Computed values

| Crystal | Case | Functional | Remark | Electron affinity (from the bulk band edge, mean of both faces) [eV] |
|---|---|---|---|---|
| vacuum-separated ZrO2 (010) slab containing 6 cation layers and constructed from the monoclinic structure (space group P21/c) | bare slab subjected to a biaxial strain of -3% | HSE06 on r²SCAN+rVV10 geometries | not checked against measurements; the k-mesh can miss a band edge | 3.68 |
| a free-standing (110) film of 6 cation layers cut from tetragonal (P42/nmc) HfO2 | indexed on a 3.6 × 3.6 × 5.2 Å cell, with 3 H2O taken up on each face per 26 Å² cell | HSE06 on r²SCAN+rVV10 geometries | not checked against measurements; some molecules are loosely bound and turn easily; sensitive to the arrangement of H; the k-mesh can miss a band edge | 0.55 |